First-principles data

- trigonal PbKCsCl6 (space group P312, No. 149): r2SCAN+rVV10 V/N 37.4 Å3/atom
- orthorhombic PdRb2Br3Cl (space group Amm2, No. 38): r2SCAN+rVV10 V/N 34.6 Å3/atom
- monoclinic As2Te2O9 (space group Cc, No. 9): r²SCAN V/N 14.4 Å3/atom
- SrCu2F6 (space group C2/m): r2SCAN+U V/N 14.2 Å3/atom
- hexagonal GaAuSc (space group P-62m, No. 189): r²SCAN V/N 18.2 Å3/atom
- rhombohedral RhLi3O3 (space group R-3, No. 148): r²SCAN V/N 8.9 Å3/atom
- C10H7ClN4O7 (space group P-1): r2SCAN+rVV10 V/N 10.5 Å3/atom
- monoclinic Th2TlLi3Te6 (space group C2/m, No. 12): r2SCAN+rVV10 V/N 31.3 Å3/atom
- monoclinic Ga2Y4Si5 (space group P2/m, No. 10): r²SCAN V/N 20.1 Å3/atom
- rhombohedral Sc3O3Se (space group R-3, No. 148): r²SCAN V/N 14.9 Å3/atom
- Ba6PoSe5 (space group C2/m): r2SCAN+rVV10 V/N 37.6 Å3/atom
- Hf4AgAu (space group P4/mmm): r²SCAN V/N 20.4 Å3/atom
- monoclinic La5O10Te2Br3 (space group C2/m, No. 12): r²SCAN V/N 19.8 Å3/atom
- cubic MnCu6O8 (space group Fm-3m, No. 225): r2SCAN+U V/N 12.3 Å3/atom
- hexagonal Sn3Zr5Se (space group P63/mcm, No. 193): r²SCAN V/N 21.6 Å3/atom
- Mg2PdCu (space group P4/mmm): r²SCAN V/N 15.5 Å3/atom